First-principles data

At the r²SCAN level, Nb₄VSe₈ (P6₃/mmc) shows an E_f of -1.09 eV per atom.
According to r²SCAN, a neutral In-site vacancy in InAlSe₂ (I4/mcm) (μ_In at the In-rich limit) has a formation energy of 0.50 eV.